DFT results

We ran DFT (LDA) on a parallel bilayer of BN midway between Ab Bc and Ab Ca stacking (stacking listed bottom to top, anions in uppercase, under an out-of-plane electric field D/ε0, positive pointing up, fixed atomic positions) (remark: not checked against measurements) and found that its energy relative to Ab Bc stacking at 2 V/nm is 5.55 meV per unit cell.